Computed values

[the study of a defect (r2SCAN+rVV10, along one configuration coordinate)] hexagonal ordered W0.75Mo0.25Se2 (P-6m2), Ge_Se: defect emission linewidth (FWHM) at T = 300 K = 0.27 eV, Huang-Rhys factor of the defect = 11.4
[the study of a defect (r2SCAN+rVV10, along one configuration coordinate)] alpha-O2Pt (P-3m1), C_O: defect emission linewidth (FWHM) at T = 300 K = 0.37 eV, Huang-Rhys factor of the defect = 4.5